Calculated properties

PBEsol on HSE06 geometries predicts that Rh on Sn's site in rutile SnO2 (space group P42/mnm) (charge +1, spin 1, about D2h symmetry, nucleus: O with 1 Rh at 1.96 Å and 2 Sn at 2.10 to 2.13 Å, 1.96 Å from the atom with the most spin, mean of 4 alike) (remark: the sign means little, as η is near 1) has a ¹⁷O quadrupolar coupling constant C_Q of 5.12 MHz.
r2SCAN on HSE06 geometries predicts that Sn on Hf's site next to Ti on Hf's site in monoclinic HfO2 (space group P21/c) (charge -1, spin 1/2, about C1 symmetry, nucleus: O with 1 Ti at 2.02 Å and 2 Hf at 2.03 to 2.09 Å, 2.02 Å from the atom with the most spin) has a ¹⁷O quadrupolar coupling constant C_Q of -1.03 MHz and a Voronoi atomic spin population ρ of 0.010 electrons.
r2SCAN on HSE06 geometries gives a nearest-neighbor La_Zr–v_O pair in zircon-type ZrSiO4 (charge +2, spin 1/2, about C1 symmetry, nucleus: O with 1 Si at 1.60 Å, 1 Zr at 2.15 Å and 1 La at 2.44 Å, 2.43 Å from the atom with the most spin) (remark: the defect's images may have set the spin's place) a ¹⁷O quadrupolar coupling constant C_Q of 3.45 MHz and a Voronoi atomic spin population ρ of 0.104 electrons.
r2SCAN on HSE06 geometries gives a nearest-neighbor N_O–Si_Hf pair in zircon-type HfSiO4 (charge -2, spin 1/2, about C1 symmetry, nucleus: O with 2 Si at 1.64 to 1.77 Å and 1 Hf at 2.31 Å, 1.77 Å from the atom with the most spin) a ¹⁷O quadrupolar coupling constant C_Q of -4.40 MHz and a Voronoi atomic spin population ρ of 0.050 electrons.
PBEsol on HSE06 geometries predicts that a nearest-neighbor Al_Zr–Hf_Zr pair in baddeleyite (ZrO2) (charge 0, spin 1/2, about C1 symmetry, nucleus: O with 3 Zr at 2.05 to 2.20 Å, 2.76 Å from the atom with the most spin) (remark: a lower, rearranged state exists; the sign means little, as η is near 1) has a ¹⁷O quadrupolar coupling constant C_Q of 0.98 MHz.
r2SCAN on HSE06 geometries gives C on Al's site next to a vacancy of Al in α-Al2O3 (space group R-3c) (charge +1, spin 3/2, about C1 symmetry, nucleus: O with 4 Al at 1.87 to 2.01 Å, 10.32 Å from the atom with the most spin) (remark: a state with opposed spins is lower; the ground state is unsure) a ¹⁷O quadrupolar coupling constant C_Q of 3.09 MHz and a Voronoi atomic spin population ρ of 0.137 electrons.
r2SCAN on HSE06 geometries predicts that Pt_Ti in rutile TiO2 (space group P42/mnm) (charge +1, spin 1/2, about C1 symmetry, nucleus: O with 1 Pt at 1.97 Å and 2 Ti at 1.98 Å, 2.76 Å from the atom with the most spin) has a ¹⁷O quadrupolar coupling constant C_Q of -6.62 MHz and a Voronoi atomic spin population ρ of 0.035 electrons.
r2SCAN on HSE06 geometries predicts that a nearest-neighbor Sb_Ge–v_Ge pair in rutile GeO2 (charge -2, spin 1/2, about C1 symmetry, nucleus: O with 2 Ge at 1.91 Å, with the most spin) (remark: the sign means little, as η is near 1) has a ¹⁷O quadrupolar coupling constant C_Q of -11.7 MHz.
r2SCAN on HSE06 geometries gives a nearest-neighbor C_O–Mg_Ga pair in monoclinic Ga2O3 (charge 0, spin 1/2, on the O site with 3 Ga at a mean 1.91 Å and the Ga site with 6 O at a mean 2.00 Å, about C1 symmetry, nucleus: O with 3 Ga at 1.84 to 1.91 Å, 2.94 Å from the atom with the most spin) a ¹⁷O quadrupolar coupling constant C_Q of 6.36 MHz and a Voronoi atomic spin population ρ of 0.027 electrons.
r2SCAN on HSE06 geometries predicts that Cr on Ti's site in tetragonal SrTiO3 (space group I4/mcm) (charge +1, spin 1/2, about C1 symmetry, nucleus: O with 1 Ti at 1.83 Å, 1 Cr at 2.11 Å and 3 Sr at 2.67 to 2.78 Å, 2.11 Å from the atom with the most spin) (remark: some of the distortion may be the host's own) has a ¹⁷O quadrupolar coupling constant C_Q of -1.75 MHz and a Voronoi atomic spin population ρ of 0.011 electrons.
r2SCAN on HSE06 geometries gives a nearest-neighbor N_O–Sr_Hf pair in HfZrO4 (space group Pc) (polar orthorhombic phase, Hf and Zr in alternate (001) planes, charge +2, spin 1/2, on the O site with 2 Hf and 1 Zr at a mean 2.11 Å, about C1 symmetry, nucleus: O with 1 N at 1.32 Å, 1 Hf at 2.17 Å, 1 Zr at 2.44 Å and 1 Sr at 2.49 Å, 1.32 Å from the atom with the most spin) a ¹⁷O quadrupolar coupling constant C_Q of -11.9 MHz and a Voronoi atomic spin population ρ of 0.176 electrons.
r2SCAN on HSE06 geometries gives Fe_Mg in cubic MgO (space group Fm-3m) (charge +1, spin 5/2, about Oh symmetry, nucleus: O with 1 Fe at 2.05 Å and 5 Mg at 2.12 to 2.18 Å, 2.05 Å from the atom with the most spin, mean of 6 alike) a ¹⁷O quadrupolar coupling constant C_Q of -1.56 MHz and a Voronoi atomic spin population ρ of 0.127 electrons.
r2SCAN on HSE06 geometries predicts that As_O in bixbyite In2O3 (space group Ia-3) (charge +2, spin 1/2, about C1 symmetry, nucleus: O with 4 In at 2.14 to 2.24 Å, 3.56 Å from the atom with the most spin) (remark: this charge is never the stable one) has a ¹⁷O quadrupolar coupling constant C_Q of 1.54 MHz and a Voronoi atomic spin population ρ of 0.040 electrons.
r2SCAN on HSE06 geometries gives Cu_La in hexagonal La2O3 (space group P-3m1) (charge -1, spin 1/2, about Cs symmetry, nucleus: O with 1 Cu at 2.05 Å and 3 La at 2.35 to 2.38 Å, 2.05 Å from the atom with the most spin) a ¹⁷O quadrupolar coupling constant C_Q of -3.43 MHz and a Voronoi atomic spin population ρ of 0.104 electrons.
DD-PBE0 on HSE06 geometries predicts that a nearest-neighbor Ga_Si–K_i pair in alpha-quartz SiO2 (charge +1, spin 1/2, about C1 symmetry, nucleus: O with 1 Si at 1.62 Å, 1 Ga at 1.81 Å and 1 K at 2.77 Å, 2.47 Å from the atom with the most spin) (remark: HSE06, which gave the structure, may spread the hole too far; the sign means little, as η is near 1) has a ¹⁷O quadrupolar coupling constant C_Q of 3.72 MHz.
r2SCAN on HSE06 geometries gives Al on Y's site next to N on O's site in cubic Y2O3 (space group Ia-3) (charge 0, spin 1/2, on the Y site with 6 O at a mean 2.28 Å, about C1 symmetry, nucleus: O with 1 Al at 1.85 Å and 3 Y at 2.33 to 2.41 Å, 2.9 Å from the atom with the most spin) a ¹⁷O quadrupolar coupling constant C_Q of -1.46 MHz and a Voronoi atomic spin population ρ of 0.021 electrons.